| formula | space group | method | result |
|---|---|---|---|
| CrPd6Pt2 | P-1 | r2SCAN | number of 3d electrons per chromium atom in filled states 4.8; EF-referenced center of mass of the occupied Cr 3d partial DOS -1.97 eV; number of 4d electrons per palladium atom in filled states 9.3; EF-referenced center of mass of the occupied Pd 4d partial DOS -2.69 eV; number of 5d electrons per platinum atom in filled states 8.9; EF-referenced center of mass of the occupied Pt 5d partial DOS -3.26 eV |
| AuS4Ta2 | Imm2 | r2SCAN | number of 5d electrons per gold atom in filled states 9.6; EF-referenced center of mass of the occupied Au 5d partial DOS -3.48 eV; number of 5d electrons per tantalum atom in filled states 3.9; number of 3p electrons per sulfur atom in filled states 4.5; EF-referenced center of mass of the occupied S 3p partial DOS -3.92 eV |
| K2Cu(C2O4)2·4H2O | P21/c | r²SCAN+U+rVV10 | number of 2p electrons per carbon atom in filled states 1.9; carbon 2p band centre (filled states only, valence band top at zero) -6.56 eV; number of 2p electrons per oxygen atom in filled states 4.8; oxygen 2p band centre (filled states only, valence band top at zero) -3.50 eV |
| AuCuTaTi | P4mm | r2SCAN | number of 3d electrons per titanium atom in filled states 2.9; EF-referenced center of mass of the occupied Ti 3d partial DOS -2.07 eV; number of 5d electrons per tantalum atom in filled states 4.1; EF-referenced center of mass of the occupied Ta 5d partial DOS -2.40 eV; number of 3d electrons per copper atom in filled states 9.6; EF-referenced center of mass of the occupied Cu 3d partial DOS -3.67 eV |
| Br5K2Pr | Pnma | r²SCAN+rVV10 | number of 3p electrons per potassium atom in filled states 6.0; potassium 3p band centre (filled states only, valence band top at zero) -11.70 eV; number of 5d electrons per praseodymium atom in filled states 1.7; number of 4p electrons per bromine atom in filled states 5.5; bromine 4p band centre (filled states only, valence band top at zero) -1.12 eV |
| CuPt-ordered As2GaIn | R3m | r²SCAN+rVV10 | number of 5s electrons per indium atom in filled states 1.0; indium 5s band centre (filled states only, valence band top at zero) -6.08 eV; number of 5p electrons per indium atom in filled states 1.7; number of 4s electrons per gallium atom in filled states 1.1; gallium 4s band centre (filled states only, valence band top at zero) -6.98 eV; number of 4p electrons per gallium atom in filled states 1.8 |
| C12H26Cl2N2O4Pd | P-1 | r²SCAN+rVV10 | number of 2p electrons per carbon atom in filled states 2.8; carbon 2p band centre (filled states only, valence band top at zero) -5.75 eV; number of 2p electrons per oxygen atom in filled states 4.5; oxygen 2p band centre (filled states only, valence band top at zero) -3.93 eV; number of 3p electrons per chlorine atom in filled states 5.6; chlorine 3p band centre (filled states only, valence band top at zero) -2.15 eV |
| CuPt6Sb | P4/mmm | r2SCAN | number of 5d electrons per platinum atom in filled states 9.0; EF-referenced center of mass of the occupied Pt 5d partial DOS -3.37 eV; number of 3d electrons per copper atom in filled states 9.8; EF-referenced center of mass of the occupied Cu 3d partial DOS -1.92 eV; number of 5s electrons per antimony atom in filled states 1.7; EF-referenced center of mass of the occupied Sb 5s partial DOS -9.84 eV |
| CuNi4Rh4 | I4/mmm | r2SCAN | number of 3d electrons per nickel atom in filled states 8.7; EF-referenced center of mass of the occupied Ni 3d partial DOS -2.17 eV; number of 4d electrons per rhodium atom in filled states 8.3; EF-referenced center of mass of the occupied Rh 4d partial DOS -3.06 eV; number of 3d electrons per copper atom in filled states 9.7; EF-referenced center of mass of the occupied Cu 3d partial DOS -2.90 eV |
| LiZn2F5 | Cmcm | r2SCAN | number of 3d electrons per zinc atom in filled states 10; zinc 3d band centre (filled states only, valence band top at zero) -2.96 eV; number of 2p electrons per fluorine atom in filled states 5.8; fluorine 2p band centre (filled states only, valence band top at zero) -2.68 eV |
| Ca3Mg5O24Si8 | P1 | r2SCAN | number of 3p electrons per silicon atom in filled states 0.9; silicon 3p band centre (filled states only, valence band top at zero) -4.29 eV; number of 2p electrons per oxygen atom in filled states 5.3; oxygen 2p band centre (filled states only, valence band top at zero) -2.48 eV |
| Ba2GaMg6Zn | R-3m | r2SCAN | number of 5p electrons per barium atom in filled states 6.0; EF-referenced center of mass of the occupied Ba 5p partial DOS -14.43 eV; number of 3d electrons per zinc atom in filled states 10; EF-referenced center of mass of the occupied Zn 3d partial DOS -7.60 eV; number of 4s electrons per gallium atom in filled states 1.7; EF-referenced center of mass of the occupied Ga 4s partial DOS -6.24 eV |
| N2Sr2Zn | I4/mmm | r2SCAN | number of 3d electrons per zinc atom in filled states 9.9; zinc 3d band centre (filled states only, valence band top at zero) -6.95 eV; number of 2p electrons per nitrogen atom in filled states 4.8; nitrogen 2p band centre (filled states only, valence band top at zero) -1.58 eV |
| AuCaScSn | F-43m | r2SCAN | number of 5p electrons per tin atom in filled states 3.7; EF-referenced center of mass of the occupied Sn 5p partial DOS -2.45 eV |
| Ag3Pt | P4/mmm | r2SCAN | number of 5d electrons per platinum atom in filled states 9.2; EF-referenced center of mass of the occupied Pt 5d partial DOS -2.43 eV; number of 4d electrons per silver atom in filled states 9.9; EF-referenced center of mass of the occupied Ag 4d partial DOS -4.61 eV |
| Ba2GaSn3Zn4 | P-4m2 | r2SCAN | number of 5p electrons per barium atom in filled states 6.0; EF-referenced center of mass of the occupied Ba 5p partial DOS -13.68 eV; number of 3d electrons per zinc atom in filled states 10; EF-referenced center of mass of the occupied Zn 3d partial DOS -7.49 eV; number of 4s electrons per gallium atom in filled states 1.6; EF-referenced center of mass of the occupied Ga 4s partial DOS -5.57 eV |